First-principles data

When Al₇PAs₆ (space group R3m, #160) is calculated with HSE03, the calculated width of the largest electronic gap close to E_F is 1.900 eV and the calculated energy gap between occupied and unoccupied states is 1.900 eV. We ran MS2 on FeZn₂Al₄Ga₂ (space group Amm2, #38) and found that its average DOS within approximately ±0.4 eV of the Fermi level is 0.403 states/eV per atom. We ran HSE12s on the (100) Pt₄Pd₃Sb surface (space group I4/mmm, #139) (9.9 Å thick) and found that its calculated E_gap is 0.00 eV. We ran DFT (PBEsol) on a neutral missing Cd atom (next to 2 Se and 2 Te) in Cd₆SSe₂Te₃ (space group C222, #21) (supercell size: 24 atoms, reference: pure elements) and found that its E_f is 2.59 eV. We ran HSE06 hybrid DFT on the (11-20) surface of Ti2RhC (space group R-3m) (5.9 Å film) and found that its average DOS within approximately ±0.2 eV of the Fermi level is 0.336 states/eV per atom. We ran r2SCAN meta-GGA on Si on the Ge site in Nb₄GeC₂Sb (space group P6̄m2, #187) (substituted fraction x = 1/4) and found that its unit-cell edge length a is 3.316 Å, its c-axis length is 12.69 Å, its avg. dopant–NN distance (6 neighbors) is 2.685 Å and its relative change in mean atomic volume is -0.350 %. When the (112̄0) Ba₂AuCu surface (space group R3m, #160) (9.1 Å thick) is calculated with DFT-LDA, the workfunction is 1.96 eV. We ran HSE06 hybrid DFT on the (100) α-Sr₂VO₄ surface (5.7 Å thick) and found that its workfunction is 2.97 eV. When Cr₂Fe₄AlGa (space group P4̄m2, #115) is calculated with DFT (PBEsol) (remark: doubtful), the average DOS within approximately ±0.4 eV of the Fermi level is 0.874 states/eV per atom, the spin polarization around the Fermi energy is -19.11 %, the maximum site-projected spin moment is 2.234 μB and the formation energy referenced to the F4̄3m phases of CrFe₂Al and CrFe₂Ga is 0.142 meV per atom. We ran HISS on NiSbO₄ (space group I4₁md, #109) and found that its maximum site-projected spin moment is 1.214 μB. When WTa4Nb2 (space group Cm) is calculated with DFT (PBEsol), the volume per atom is 17.3 Å³/atom. We ran r2SCAN meta-GGA on neutral antisite Nb on the As sublattice in TiNbCAs (space group P3̄m1, #164) (supercell size: 32 atoms, reference: pure elements) and found that its E_f is 4.10 eV. We ran HSE06+D3(BJ) on a neutral missing I atom (site 1 of 2) in NbOBrI₂ (space group C2, #5) (supercell size: 30 atoms, reference: pure elements) (remark: doubtful: it includes the strain energy of another functional's geometry) and found that its E_f is 2.00 eV. When the (100) surface of SrRuP (space group P4/nmm) (8.0 Å film) is calculated with r2SCAN meta-GGA, the γ_surf is 1.21 J/m2. We ran HSE06 hybrid DFT on P substituting for S (site 1 of 2) in Ag2HgSnS3Se (space group Cm) (1 in 12) and found that its calculated width of the largest electronic gap close to E_F is 0.655 eV, its calculated energy gap between occupied and unoccupied states is 0.655 eV, its total spin magnetic moment of the cell is 1 μB and its maximum site-projected spin moment is 0.359 μB. We ran r2SCAN meta-GGA on P substituting for As in lautite (CuAsS) (space group Pnma) (1 in 16) and found that its ΔE_sub is -0.10 eV. We ran SevenNet-l3i5 (machine-learned potential) on ScPd₇Ge₂ (space group I4/mmm, #139) and found that its volume per atom is 16.7 Å³/atom. We ran HSE06 hybrid DFT on the (110) CeSi₂ surface (space group I4₁/amd, #141) (7.1 Å thick) and found that its workfunction is 3.76 eV. We ran DFT-LDA on the (010) surface of Ca2NiCuSn4 (space group Amm2) (4.4 Å film) (remark: doubtful: it includes the strain energy of another functional's geometry) and found that its γ_surf is 0.81 J/m2. When the (100) Mg₂CdSe₂Te surface (space group Cmc2₁, #36) (13.0 Å thick) is calculated with HSE06 hybrid DFT, the mean NN distance is 2.583 Å, the separation of the film's two opposite outermost atomic planes is 11.39 Å and the shortest interatomic distance is 2.482 Å. We ran r2SCAN meta-GGA on Cd on the Pd site (5-fold site) in La₂Pd₃TiGe₄ (space group C222, #21) (substituted fraction x = 1/9) and found that its average DOS within approximately ±0.4 eV of the Fermi level is 0.426 states/eV per atom. We ran r²SCAN+SOC on Hf substituting for La in LaPdZn (space group P31m) (1 in 9) (remark: doubtful: it includes the strain energy of another functional's geometry) and found that its ΔE_sub is 0.98 eV. We ran HSE06 hybrid DFT on As on the Te site in RbSbTe₂ (space group R3̄m, #166) (substituted fraction x = 1/14) and found that its calculated width of the largest electronic gap close to E_F is 1.111 eV and its calculated energy gap between occupied and unoccupied states is 0.000 eV. We ran r2SCAN meta-GGA on a 2D form of TiTe (space group P4/nmm, #129) (number of layers: 2) and found that its calculated E_gap is 0.00 eV.